Computed values

r²SCAN run on Ra3BaSrO(O2)4 (space group P4/nmm) finished: magnetic moment per atom = 0.00 μ_B/atom
optB88-vdW run on LiB₂C₂ (space group R3̄m) finished: magnetic moment per atom = 0.00 μ_B/atom
r²SCAN run on RbAc6P5Te2 (space group R-3m) finished: magnetic moment per atom = 0.00 μ_B/atom
r2SCAN+rVV10 run on Mo₄O₁₁ (space group R3̄m) (remark: the magnetic order is undecided) finished: magnetic moment per atom = 0.04 μ_B/atom
r2SCAN+rVV10 run on InAlN₂ (space group P1) finished: magnetic moment per atom = 0.00 μ_B/atom
r²SCAN run on LiSb₃O₈ (space group P2₁/c) finished: magnetic moment per atom = 0.00 μ_B/atom
r²SCAN run on CsCu₆O₈ (space group P4/m) (remark: the magnetic order is undecided) finished: magnetic moment per atom = 0.00 μ_B/atom
r2SCAN+rVV10 run on Li8Zn4GaGe2VS16 (space group P-42m) finished: magnetic moment per atom = 0.00 μ_B/atom
r2SCAN+rVV10 run on Zr3Pd3CdAs2 (space group Imm2) finished: magnetic moment per atom = 0.00 μ_B/atom
r²SCAN run on Sr₂La₂CuO₂N₂ (space group I4/mmm) finished: magnetic moment per atom = 0.00 μ_B/atom
HSE run on LiAgBeGeS4 (space group I-4) finished: magnetic moment per atom = 0.00 μ_B/atom
r²SCAN run on Na4Mg4RuBi3 (space group P-1) finished: magnetic moment per atom = 0.00 μ_B/atom